DFT results

[r2SCAN] Sm2SbO2 (I4/mmm, No. 139): formation enthalpy = -2.62 eV atom⁻¹
[LDA] Mn2AlB2 MAB phase (Cmmm), -1% uniaxial strain along [100]: total magnetic moment per atom = 0.13 μB/atom
[HSE06] AlGa2Mn3 (Cmmm, No. 65) (remark: doubtful): average volume per atom = 16.1 Å³ per atom
[HSE12] Ga2NiS4 (C2/m, No. 12): largest local magnetic moment (spin contribution) = 1.574 μB
[r2SCAN+D3(BJ)] Sn4S7Se (Cm, No. 8): mean bond length between the Sn site and its 6 nearest neighbours = 2.587 Å
[sX-LDA] AuCN (P6mm): average volume per atom = 17.0 Å³ per atom
[N12] Cd3MnSe4 (P-42m, No. 111) (remark: doubtful: it includes the strain energy of another functional's geometry): formation enthalpy = -0.42 eV atom⁻¹
[evGW0@PBEsol] LiYSSe (Cmm2, No. 35): theoretical Eg^dir = 3.360 eV